Calculated properties

An O atom (bonded to 4 Zn; 2.61 Å from the defect) at an O vacancy holding two H (charge +2; as one H on metal and a hydroxyl; the missing O was bonded to 1 In and 3 Zn; nearest metals Zn at 1.9 Å, Zn at 2.0 Å, In at 2.2 Å, Zn at 2.2 Å and Zn at 2.8 Å) in amorphous In-Zn oxide (In:Zn = 1:2) was studied in LAK on r2SCAN geometries (remark: such values missed their lab check; a learned potential made the glass), where its ¹⁷O NMR quadrupolar coupling parameter C_Q equals -2.43 MHz.
Within LAK on r2SCAN geometries, an O atom (bonded to 4 In; 2.85 Å from the defect) at an O vacancy holding one H (charge -1; as H on metal; the missing O was bonded to 2 In, 1 Ga and 1 Zn; nearest metals Zn at 1.9 Å, In at 2.3 Å, In at 2.3 Å, Ga at 2.5 Å and In at 3.4 Å) in amorphous In-Ga-Zn-O (In:Ga:Zn = 1:2:1) (remark: such values missed their lab check; a learned potential made the glass; it may ionize in a larger cell; metals trap two of the electrons, and in HSE06 such forms are almost never as stable as charge +1) is found to have a ¹⁷O NMR quadrupolar coupling parameter C_Q of -1.34 MHz.
Within HSE06 on r2SCAN geometries, an O atom (bonded to 2 In and 2 Zn; to 2 In and 1 Zn without the defect; 3.59 Å from the defect) at interstitial H (charge -1; as H on metal; nearest metals Ga at 1.8 Å, In at 1.9 Å, Zn at 3.0 Å, In at 3.4 Å and In at 3.4 Å) in amorphous In-Ga-Zn-O (In:Ga:Zn = 3:1:1) (remark: such values missed their lab check; a learned potential made the glass; usually not the lowest form at this charge) is found to have a ¹⁷O NMR quadrupolar coupling parameter C_Q of 4.48 MHz.
An O atom (bonded to 2 In and 1 Ga at 1.78 to 2.18 Å) in amorphous In-Ga-Zn-O (In:Ga:Zn = 2:3:1) (melt-quench model no. 5, without defects) was studied in LAK on r2SCAN geometries (remark: such values missed their lab check; a learned potential made the glass), where its ¹⁷O NMR quadrupolar coupling parameter C_Q equals 4.88 MHz.
Within HSE06 on r2SCAN geometries, an O atom (bonded to 2 Ga and 1 Zn; 3.38 Å from the defect) at interstitial H (charge -1; as H on metal; nearest metals Ga at 1.5 Å, Ga at 3.3 Å, Zn at 3.3 Å, Ga at 3.3 Å and Ga at 3.4 Å) in amorphous Ga-Zn oxide (Ga:Zn = 2:1) (remark: such values missed their lab check; a learned potential made the glass; usually not the lowest form at this charge; includes a lasting rearrangement of the glass) is found to have a ¹⁷O NMR quadrupolar coupling parameter C_Q of 5.80 MHz.
Within HSE06 on r2SCAN geometries, an O atom (bonded to 3 In and 1 Zn; 3.27 Å from the defect) at interstitial H (charge +1; as a hydroxyl; nearest metals In at 2.6 Å, Ga at 2.6 Å, In at 2.7 Å, In at 3.1 Å and In at 3.2 Å) in amorphous In-Ga-Zn-O (In:Ga:Zn = 2:1:3) (remark: such values missed their lab check; a learned potential made the glass; includes a lasting rearrangement of the glass) is found to have a ¹⁷O NMR quadrupolar coupling parameter C_Q of 1.98 MHz.
Within HSE06 on r2SCAN geometries, an O atom (bonded to 2 In and 1 Ga; 3.72 Å from the defect) at an O vacancy holding one H (charge -1; as H on metal; the missing O was bonded to 3 In and 1 Ga; nearest metals In at 1.6 Å, Ga at 1.7 Å, In at 2.4 Å, In at 2.4 Å and Ga at 3.6 Å) in amorphous indium gallium oxide with an atomic In:Ga ratio of 1:1 (remark: such values missed their lab check; a learned potential made the glass; metals trap two of the electrons, and in HSE06 such forms are almost never as stable as charge +1) is found to have a ¹⁷O NMR quadrupolar coupling parameter C_Q of 4.78 MHz.
Within HSE06 on r2SCAN geometries, an O atom (bonded to 1 In and 2 Ga; 2.77 Å from the defect) at an O vacancy holding two H (charge 0; as two H on metals; the missing O was bonded to 1 Ga and 2 Zn; nearest metals Ga at 1.9 Å, Zn at 1.9 Å, Zn at 2.1 Å, Zn at 3.1 Å and Ga at 3.3 Å) in amorphous In-Ga-Zn-O (In:Ga:Zn = 1:1:2) (remark: such values missed their lab check; a learned potential made the glass) is found to have a ¹⁷O NMR quadrupolar coupling parameter C_Q of 6.00 MHz.